Calculations on BN [Fmm2] (+2.4% uniaxial strain along [100], other dimensions held) with LDA yield a CBM effective mass of 0.47 m_e.
Calculations on Zr2PbBaO6 [I4mm] with GGA-PBEsol (remark: doubtful) yield a CBM effective mass of 0.58 m_e.